Calculated properties

compound, space group, case, functional, remark, result
otherwise H-covered Si(110), -, "band of the antisymmetric Si-Cl stretch of Cl bonded to Si (2 modes per cell) at the reacting site after the step SiHCl3(g) → SiCl3* + H* (at two bonded surface atoms (bare Si and bare Si)), 1.3 nm² cell", DFT-PBEsol, "not checked against measurements; the product may have lower forms; rough, from few k-points", "IIR per cell (in-plane, x + y) 350 km/mol"
bare Ru(0001), -, "tetrakis(dimethylamido)hafnium adsorbed on a full inhibitor layer of benzaldehyde (bound by benzaldehyde → C7H5O* + ½ H2; 2.5 per nm²), less one molecule per cell,, 1.57 nm² cell, gas at 10 Pa", transition-state theory on r2SCAN+rVV10, "not checked against measurements; the inhibitors move aside, over an unknown barrier; with estimated vibrations", "common logarithm of the fraction of sites occupied by the intact molecule at equilibrium at 250 °C, disregarding reactions -9.7"
Mo on W's site beside O on Se's site in free-standing monolayer 2H-WSe2, -, -, rev-vdW-DF2, not checked against measurements, "formation energy when neutral (from bcc Mo, O2 gas, bcc W and solid Se) -2.16 eV"
"interstitial H near a-SiO2 on a-InGaZnO4, model 2", -, "z = 5.0 Å into a-InGaZnO4 (z = 0 at interface 1), nearest bonded atoms 1 O at q = +1 and 2 In at q = -1", HISS, one site in one model; one charge is only metastable; the glass itself may hold the carrier; the same calculation in HSE06 missed its lab check, thermodynamic transition level ε(+1/-1) relative to the valence band maximum of amorphous InGaZnO4 3.99 eV
In in place of one Rh atom 0.8 Å below the Si-terminated MnP-type RhSi(011) surface, -, "axes b < a < c, In relaxes off the site", rev-vdW-DF2, this method missed its lab check on pure metals, "substitution energy of In for Rh (In referenced to gas-phase InH3 minus 3/2 H2, Rh to solid Rh) -0.72 eV"
RuSi, Pm-3m, "(100) surface, outer planes as cut: Ru/Si/Ru/Si at depths of 0.0/1.5/2.9/4.4 Å", rev-vdW-DF2, not checked against measurements, E_surf (at mid-range chemical potentials) 3.17 J m⁻²; E_surf (Si-poor limit) 2.91 J m⁻²; E_surf (Si-rich limit) 3.44 J m⁻²
SiCl3N(C(CH3)(NCH3))(CH3)* → SiCl2N(C(CH3)(NCH3))(CH3)* + Cl* on the Si-terminated IrSi(011) surface (b < a < c), -, -, harmonic transition-state theory on RPBE//rev-vdW-DF2, DFT didn't follow the whole path, "log₁₀(k_−1/s⁻¹), reverse step, per site with θ = 1 for each reacting adsorbate, T = 300 °C -9.1; reactive sticking coefficient at 300 °C (log10) -14.9"
"W (110), bare", -, "reaction BuNH2 → C4H10N* + H* (by C-H scission; BuNH2 = butylamine), cell footprint 1.13 nm²", r2SCAN+rVV10, -, atoms-in-molecules (AIM) charge of the reacting W atom at the transition state 0.25 e; atoms-in-molecules (AIM) charge of the reacting C atom at the transition state -0.20 e; atoms-in-molecules (AIM) charge of the reacting H atom at the transition state -0.17 e